When Zr4Ti7MnV4 in I4mm, tetragonal is calculated with DFT-PBEsol (remark: doubtful: the cell and its end members may not have kept one structure), the ΔH_mix relative to ZrTi2V (P4/mmm) and ZrMn2V (P4/mmm) is -4.237 meV atom⁻¹.